First-principles data

Task: estimate the PBE0-D3(BJ) result for the gas-phase reaction Ag(iPr-amd) + H2O → Ag(OH) + HiPr-amd (iPr-amd: N,N'-diisopropylacetamidinato) (remark: not checked against measurements).
Answer: reaction entropy at a temperature of 298 K and a pressure of 1 bar 31 J/(mol K)